Simulation summary

Formula, Case, Method, Remark, Result
amorphous Al2O3 surface with OH at an areal density of 7.2 nm⁻², "Cl atom (in Cl3Hf; bonded to Hf; Cl-Hf 2.42 Å) of the adsorbed product of the step O-H* + HfCl4 → O-HfCl3* + HCl, coverage 0.90 per nm²", HSE06 ΔSCF on r2SCAN+rVV10 geometries, "not checked against measurements; one small patch, and a learned potential made the glass; the surface is metastable, as it has a lower form; the product may have lower forms", core-level Cl 2p3/2 binding-energy shift (relative to Cl bonded to Hf in gaseous HfCl4) -2.45 eV
OH-terminated α-cristobalite SiO2(101) bearing 4.9 single Si–OH groups per square nanometer, "Cl atom (in AlCl3HHfO2; bonded to Hf; one of 2 alike) of the adsorbed product of the step Al-O-H* + HfCl4 → Al-O-HfCl3* + HCl (earlier: AlMe3 monomer binds at O-H and loses Me as CH4, then H2O replaces the grafted group's Me with OH, releasing CH4 (twice)), coverage 0.61 per nm²", PBEsol ΔSCF on r2SCAN+rVV10 geometries, not checked against measurements; the product may have lower forms, core-level Cl 2p3/2 binding-energy shift (relative to Cl bonded to Hf in gaseous HfCl4) -1.81 eV
Mo(110) slab with a p(2×1) array of O adatoms in threefold-coordinated hollows (½ monolayer), "Cl atom (in Cl3Hf; bonded to Hf) of the adsorbed product of the step HfCl4 → HfCl3* + Cl*, coverage 0.89 per nm²", r2SCAN ΔSCF on r2SCAN+rVV10 geometries, not checked against measurements; the product may have lower forms, "core-level Cl 2p3/2 binding-energy shift (relative to Cl bonded to Hf in gaseous HfCl4, after adding the adsorbate-free surface's work function) -2.02 eV; initial-state part of the Cl 2p3/2 shift (relative to Cl bonded to Hf in gaseous HfCl4, after adding the adsorbate-free surface's work function) -0.32 eV; final-state (screening) part of the Cl 2p3/2 shift (relative to Cl bonded to Hf in gaseous HfCl4, after adding the adsorbate-free surface's work function) -1.70 eV"
bare Ru(0001), "Cl atom (bonded to Ta, and to 2 Ru of the surface; one of 2 alike) of intact adsorbed TaCl5, coverage 0.99 per nm²", RPBE ΔSCF on r2SCAN+rVV10 geometries, not checked against measurements, "core-level Cl 2p3/2 binding-energy shift (relative to Cl bonded to Ta in gaseous TaCl5, 2.32 Å from its heavy neighbour, after adding the adsorbate-free surface's work function) -1.59 eV"